DFT results

| crystal | system | method | remark | E_B(C 1s) (adsorbate-free surface E_vac = 0, calibrated to one experimental line) [eV] |
|---|---|---|---|---|
| dried non-crystalline SiO2 with strained, surface-exposed Si and free OH at an areal density of 1.4 nm⁻² | C atom (in C5H5; bonded to H and 2 C; one of 4 alike) of reacted MgCp2 (split into C5H5Mg (on O) and C5H5 (on Si)), adsorbed at a surface density of 0.69 × 10¹⁴ per cm² | PBEsol ΔSCF on r²SCAN+rVV10 geometries | its lab check passed, but had no case like this; one small patch, and a learned potential made the glass; the surface is metastable, as it has a lower form; other products may be lower | 290.12 |